At the r²SCAN level, tetragonal Rh2MnZr (P4/mmm) shows a mean formation energy of a set of vacancies of 1.87 eV.
According to r²SCAN, monoclinic Cu2P7 (C2/m) has a shear modulus G of 58 GPa and a modulus of elasticity in tension of 139 GPa.
According to r2SCAN+rVV10, monoclinic AgBaLi3 (P2_1/m) has a compression modulus of 14 GPa.
At the r2SCAN+rVV10 level, a (1 5 0)-oriented surface of orthorhombic Ag3Er2CsTe5 (Cmcm) shows a γ_surf of 0.44 J m⁻².
According to r²SCAN, Sr3Ge2N2 (P21/m) has a calculated density of 4.63 g/cm³, a formation energy ΔEcp relative to the most competing phases of -11 meV atom⁻¹, a cohesive energy per atom of 4.06 eV atom⁻¹ and a Fermi-level density of states of 0.15 per eV per atom.
According to r²SCAN, rhombohedral Al6MnTa6 (R-3m) has a volume per atom of 15.9 Å3/atom.
At the r2SCAN+rVV10 level, a (1 0 0)-oriented surface of orthorhombic Pb2La5Sb (Pbam) shows a γ_surf of 0.97 J m⁻².
At the r2SCAN+rVV10 level, MgHg4Te5 (Cmc21) shows a volume per atom of 34.5 Å3/atom.